Calculated properties

1. IrSn2 (Fm-3m): DFT-PBEsol electronic DOS in a window of about ±0.4 eV centered on the Fermi energy 0.435 states/eV per atom
2. Ti2AlC MAX phase, W atom occupying an Al lattice site, substituted fraction x = 1/8: HSEsol electronic DOS in a window of about ±0.4 eV centered on the Fermi energy 0.412 states/eV per atom